At the LAK on r2SCAN geometries level, an O atom (bonded to 4 In; 3.48 Å from the defect) at an O vacancy holding two H (charge +2; as one H on metal and a hydroxyl; the missing O was bonded to 2 In and 2 Zn; nearest metals In at 2.1 Å, Zn at 2.1 Å, Zn at 2.4 Å, In at 2.8 Å and Zn at 3.0 Å) in amorphous In-Zn mixed oxide with a molar In-to-Zn ratio of 1:2 (remark: such values missed their lab check; a learned potential made the glass) shows a nuclear quadrupole coupling constant C_Q of ¹⁷O of 1.87 MHz.

At the PBEsol ΔSCF on r2SCAN+rVV10 geometries level, a C atom (in CH3O; bonded to 3 H and O) of the adsorbed product of the step MeOH → OMe* + H* (MeOH dissociates at a bond to H) on W(110), with half a layer of O in threefold hollows (2×1) (coverage 0.88 per nm²) (remark: its lab check passed, but had no case like this; the product may have lower forms) shows a C 1s core-level binding energy relative to EF (calibrated against one experimental peak) of 286.03 eV.

At the rev-vdW-DF2 level, the reaction (CH3)2NNH2* → N(CH3)2* + NH2* on Ru(0001) precovered with 2.9 tmm per nm² (1.02 nm² cell, tmm: trimethylenemethane) shows a d(N–N) at the saddle point for the bond being cleaved of 1.92 angstrom, an absolute value of the transition-state imaginary frequency, frozen slab of 342 cm^-1, a total net Bader charge of the adsorbed species in the TS geometry of -0.16 e and a change in forward activation energy on including zero-point energy of -0.08 eV.

According to LAK on r2SCAN geometries, an O atom (bonded to 4 In at 2.08 to 2.21 Å) in In2O3 (amorphous) (defect-free, melt-quenched sample 7) (remark: such values missed their lab check; a learned potential made the glass) has a nuclear quadrupole coupling constant C_Q of ¹⁷O of -2.08 MHz.

According to HSE06 ΔSCF on r2SCAN geometries, a Ga atom (neighbours O at 1.80, 1.83, 1.83 and 1.86 Å; nearest metal Ga at 3.00 Å) in Ga2O3 (amorphous) (defect-free, melt-quenched sample 8) (remark: not checked against measurements; a learned potential made the glass) has a Ga 2p XPS binding energy shift vs. the mean over Ga atoms in the defect-free film of 0.11 eV.

According to RPBE on r2SCAN+rVV10 geometries, isolated Ca atom on free-standing monolayer h-BN with a four-atom hole (one N and its 3 neighbours) passivated by one H on each of its 6 rim atoms (remark: not checked against measurements) has a penetration barrier through the sheet from the landing site of 1.55 eV.

According to PBEsol ΔSCF on r2SCAN+rVV10 geometries, a C atom (bonded to 3 H and N; one of 4 alike) of intact adsorbed SiMe2(NMe2)2 on bare AlN(10-10) (coverage 1.08 per nm²) (remark: not checked against measurements; at best metastable, as a reacted form is lower) has a C 1s core-electron binding energy shift (ΔCEBE) from C with 3 H and one N as bonded neighbors in an isolated Me2Si(NMe2)2 molecule of 0.37 eV.

At the r2SCAN+rVV10 level, antipolar o-Hf0.5Zr0.5O2 (Pbca) with 3.12% Zn cation substitution compensated by 1.56% vacancies on the O sublattice (in-plane cell vectors of the polar phase's (001) plane scaled by -2% biaxial strain, own orientation of lowest energy, one special quasi-random Zr16Hf15ZnO63 cell) shows an ECN of O of 3.4 and a mean O bond length of 2.135 angstrom.